DFT results

At the r2SCAN+D4 level, the (111) surface of CF4 (C2/c) shows a surface formation energy of 0.1 J m-2.

According to r²SCAN, the (010) surface of CrIrO4 (Cmmm) has a surface formation energy of 1.2 J m-2.

According to r²SCAN, the (130) surface of Mn5Co6Al (Cmmm) has a surface formation energy of 2.2 J m-2.

According to r²SCAN, the (011) surface of SrAuGa (Imm2) has a surface formation energy of 0.6 J m-2.

According to r²SCAN, the (211) surface of BiCu3Ni4O12 (Im-3) has a surface formation energy of 1.4 J m-2.

At the r2SCAN+rVV10 level, a (202̄1)-oriented surface of hexagonal Hf₂Fe₃Si (P6₃/mmc) shows a surface formation energy of 2.9 J m-2.

At the r²SCAN level, a (113)-oriented surface of tetragonal MnPd₁₅Sn₄ (P4/mmm) shows a surface formation energy of 1.4 J m-2.

At the r²SCAN level, a (102)-oriented surface of tetragonal Zn₄TeSe₃ (I4̄2m) shows a surface formation energy of 0.4 J m-2.

According to GGA-PBEsol, a (210)-oriented surface of cubic Ti₃Zn₂N (P4₁32) has a surface formation energy of 2.3 J m-2.

At the r²SCAN level, a (104)-oriented surface of tetragonal LaMnRhSi₂ (I4̄m2) shows a surface formation energy of 1.5 J m-2.

At the r²SCAN level, the (101) surface of Bi4Ta2O11 (P-1) shows a surface formation energy of 0.5 J m-2.

At the r²SCAN level, a (100)-oriented surface of tetragonal Ru₄Ir₅ (I4/mmm) shows a surface formation energy of 3.2 J m-2.

At the r²SCAN level, a (101̄1)-oriented surface of hexagonal Fe₃Rh (P6̄m2) shows a surface formation energy of 2.0 J m-2.

According to r²SCAN, a (0001)-oriented surface of rhombohedral Hf₄N₃ (R3m) has a surface formation energy of 2.3 J m-2.

At the r²SCAN level, a (100)-oriented surface of tetragonal Fe₃Pd₁₃ (P4/mmm) shows a surface formation energy of 1.8 J m-2.

At the r²SCAN level, a (110)-oriented surface of monoclinic Bi₂MnScO₆ (C2/c) (remark: may be polar) shows a surface formation energy of 1.0 J m-2.

At the r²SCAN level, a (213̄0)-oriented surface of CaCu5-type YNi₅ shows a surface formation energy of 2.2 J m-2.

According to r²SCAN, the (110) surface of half-Heusler ScPdBi (F-43m) has a surface formation energy of 1.1 J m-2.

At the r²SCAN level, a (010)-oriented surface of monoclinic Cu₂TcI₆ (P2₁/c) shows a surface formation energy of 0.0 J m-2.

At the r2SCAN+rVV10 level, a (112̄1)-oriented surface of hexagonal CaP (P6̄2m) (remark: may be polar) shows a surface formation energy of 1.1 J m-2.

According to r²SCAN, a (114)-oriented surface of alpha-NaAlH₄ has a surface formation energy of 0.2 J m-2.

At the r²SCAN level, a (311)-oriented surface of monoclinic Fe₃Sn₄ (C2/m) shows a surface formation energy of 1.0 J m-2.

At the r²SCAN level, the (3-2-11) surface of Y2Pd12Ge7 (P-3) shows a surface formation energy of 1.2 J m-2.

According to r²SCAN, a (100)-oriented surface of tetragonal LaCuNb₂O₇ (P4/mmm) has a surface formation energy of 0.8 J m-2.

According to r2SCAN+U, a (110)-oriented surface of tetragonal MnO₂ (I4/m) has a surface formation energy of 1.0 J m-2.

At the r²SCAN level, a (0001)-oriented surface of hexagonal GdZnSn (P6₃/mmc) shows a surface formation energy of 1.2 J m-2.

According to r²SCAN, a (201̄)-oriented surface of monoclinic CsGd₂CuTe₄ (C2/m) (remark: may be polar) has a surface formation energy of 0.4 J m-2.

At the r2SCAN+rVV10 level, a (110)-oriented surface of tetragonal AcBiSe (I4/mmm) shows a surface formation energy of 0.7 J m-2.

At the r²SCAN level, the (010) surface of FeBeB (Cmcm) shows a surface formation energy of 2.2 J m-2.

At the r2SCAN+rVV10 level, a (110)-oriented surface of orthorhombic BaIr₂In₃ (Cmcm) shows a surface formation energy of 1.1 J m-2.

At the r²SCAN level, the (221) surface of Fe13Pt3 (Pm-3m) shows a surface formation energy of 2.4 J m-2.

At the r2SCAN+rVV10 level, a (100)-oriented surface of monoclinic SbI (C2/m) shows a surface formation energy of 0.1 J m-2.